{"compound": "Zr2Ni3CuIn2", "space_group": "P3m1, trigonal", "method": "DFT-r2SCAN", "unscreened plasma energy of free electrons [eV]": 3.56, "least unscreened plasma energy over polarisations [eV]": 2.58, "lowest plasmon [eV]": 13.57, "sunlight absorbed by an opaque piece [%]": 48, "daylight through a 10 nm film [%]": 22, "width of hyperbolic range [eV]": 0.00}